Calculated properties

With vdW-DF2, we obtain for the (101) surface plane of powellite (calcium molybdate) (4.7 Å film) (remark: doubtful: it includes the strain energy of another functional's geometry) a surface energy of 0.52 J/m².
Calculations on Sc4SbTeS2 in P2/m with LAK (remark: doubtful: it includes the strain energy of another functional's geometry) yield a formation energy of -1.46 eV per atom.
With PBEsol, we obtain for TiPdAl in P63/mmc a density of states within about 0.4 eV of the Fermi level of 0.697 states/eV per atom.
With r2SCAN, we obtain for the (100) surface plane of cesium uranate in I4/mmm (8.7 Å film) an ionization energy of 3.66 eV.
Calculations on the (001) surface plane of YRh4Ge2 in P42/mnm (7.7 Å film) with PBEsol yield a work function of 4.50 eV.
Calculations on the (10-10) surface plane of Ti3IrCo2 in P-3m1 (11.0 Å film) with BEEF-vdW (remark: doubtful: it includes the strain energy of another functional's geometry) yield a surface energy of 2.21 J/m².
Calculations on TiTaMo2 in P4mm with mBEEF yield a density of states within about 0.2 eV of the Fermi level of 1.029 states/eV per atom and a mean Fermi velocity of 4.397 10⁵ m/s.
With r2SCAN, we obtain for the (11-20) surface plane of Ru2IrCo in P-6m2 (4.0 Å film) a density of states within about 0.2 eV of the Fermi level of 0.963 states/eV per atom, a spin polarisation near the Fermi level of -3.63 % and a largest spin moment on one atom of 2.183 μB.